Computed values

With r2SCAN-D4//ωB97X-D3(BJ), we obtain for an intermediate of the gas-phase reaction Ru(C2H5)Cp(CO)2 + cyclo[CH2SiH2CH2SiH2] → Ru(CH2SiH2CH2SiH2CH2CH3)Cp(CO)2 (singlet, whose only reacting bonds are the old Ru-C and the new Ru-C; second reactant: a molecular model of a carbosilane ring of two Si; surface modeled: a low-k organosilicate) (remark: not checked against measurements) a H_rel (298 K, separated reactants as zero) of 159.0 kJ/mol. With r2SCAN-D4//ωB97X-D3(BJ), we obtain for the product complex of the gas-phase silylation RhCl3 + SiH4 → Rh(SiH3)Cl2 + HCl (singlet) (remark: not checked against measurements; a ground state's spin is unsure) a H_rel (298 K, separated reactants as zero) of -133.0 kJ/mol. With r2SCAN-D4//ωB97X-D3(BJ), we obtain for the reactant complex of the gas-phase reaction Zr(N(CH3)2)4 + HOSiH2OSiH2OH → Zr(OSiH2OSiH2OH)(N(CH3)2)3 + HN(CH3)2 (singlet; second reactant: a molecular model of a pair of neighbouring silanols; surface modeled: silica) (remark: not checked against measurements) a H_rel (298 K, separated reactants as zero) of -75.6 kJ/mol. With r2SCAN-D4//ωB97X-D3(BJ), we obtain for the reactant complex of the gas-phase abstraction Cu(dmap)2 + H → Cu(CH3N(CH3)CHCH(CH3)O)(dmap) + H2 (singlet; dmap: 1-dimethylamino-2-propoxide) (remark: not checked against measurements) a H_rel (298 K, separated reactants as zero) of -100.2 kJ/mol. Calculations on the reactant complex of the gas-phase oxidative addition MoCl4 + H2O → MoH(OH)Cl4 (triplet) with ωB97M-V//ωB97X-D3(BJ) (remark: not checked against measurements) yield a H_rel (298 K, separated reactants as zero) of -64.9 kJ/mol. With PBE0-D3(BJ)//ωB97X-D3(BJ), we obtain for the reactant complex for MoOF4(g) + Si(OCH3)(OSiH3)3(g) → MoO(OSi(OSiH3)3)F3(g) + CH3F(g) (singlet; second reactant: a molecular model of a methoxy group; surface modeled: silica) (remark: not checked against measurements) a H_rel (298 K, separated reactants as zero) of -68.9 kJ/mol. With PBE0-D3(BJ)//ωB97X-D3(BJ), we obtain for the association complex formed by Al(CH3)2Cl and BH3 in the gas phase before they exchange ligands to yield AlH(CH3)Cl and BH2CH3 (singlet state) (remark: not checked against measurements) a H_rel (298 K, separated reactants as zero) of -96.2 kJ/mol. With r2SCAN-D4//ωB97X-D3(BJ), we obtain for an intermediate in the gas-phase ligand-exchange reaction RhCl(CO)2 + Al(C2H5)3 → Rh(C2H5)(CO)2 + Al(C2H5)2Cl (in the singlet state, with the new bonds and those yet to be cleaved) (remark: not checked against measurements) a H_rel (298 K, separated reactants as zero) of -179.5 kJ/mol. Calculations on the reactant complex of the gas-phase abstraction RhCl3 + H → RhCl2 + HCl (doublet) with r2SCAN-D4//ωB97X-D3(BJ) (remark: not checked against measurements; a ground state's spin is unsure) yield a H_rel (298 K, separated reactants as zero) of -275.3 kJ/mol. Calculations on the association complex formed by RuF5 and Si2H6 in the gas phase before they exchange ligands to yield RuHF4 and SiH3SiH2F (quartet state) with r2SCAN-D4//ωB97X-D3(BJ) (remark: not checked against measurements) yield a H_rel (298 K, separated reactants as zero) of -85.6 kJ/mol. Calculations on an oxidative-addition intermediate for Ni(PF3)3(g) + H2(g) → NiH2(PF3)3(g) (in the singlet state, with the new bonds and those yet to be cleaved) with PBE0-D3(BJ)//ωB97X-D3(BJ) (remark: not checked against measurements) yield a H_rel (298 K, separated reactants as zero) of -51.6 kJ/mol. With PW6B95-D3(BJ)//ωB97X-D3(BJ), we obtain for the reactant complex of the gas-phase abstraction Ir(EtCp)(chd) + CH3 → Ir(cyclo[C(CH2CH2)CHCHCHCH])(chd) + CH4 (doublet; chd: 1,3-cyclohexadiene) (remark: not checked against measurements) a H_rel (298 K, separated reactants as zero) of -5.1 kJ/mol. Calculations on the reactant complex of the gas-phase ligand exchange SiH3N(CH3)2 + Al(N(CH3)2)3 → SiH2(N(CH3)2)2 + AlH(N(CH3)2)2 (singlet state) with r2SCAN-D4//ωB97X-D3(BJ) (remark: not checked against measurements) yield a H_rel (298 K, separated reactants as zero) of -84.4 kJ/mol. With ωB97M-V//ωB97X-D3(BJ), we obtain for the product complex for the gas-phase ligand-exchange reaction HfF4 + SiH2Cl2 → HfHF3 + SiHCl2F (singlet state) (remark: not checked against measurements) a H_rel (298 K, separated reactants as zero) of 40.2 kJ/mol. With PBE0-D3(BJ)//ωB97X-D3(BJ), we obtain for the product complex for the gas-phase abstraction reaction RhCl(PF3)2 + SiH3 → Rh(PF3)2 + SiH3Cl (multiplicity: doublet) (remark: not checked against measurements) a H_rel (298 K, separated reactants as zero) of -179.8 kJ/mol. Calculations on the reactant complex of the gas-phase reaction Ru(chd)(CO)2 + SiH3NHSiH3 → RuH(N(SiH3)2)(chd)(CO)2 (singlet; second reactant: a molecular model of an imide bridge; surface modeled: silicon nitride; chd: 1,3-cyclohexadiene) with ωB97M-V//ωB97X-D3(BJ) (remark: not checked against measurements) yield a H_rel (298 K, separated reactants as zero) of -124.9 kJ/mol.